Within r2SCAN, PtGaO₂ [P6₃/mmc, no. 194] is found to have a formation energy of -1.4 eV/atom.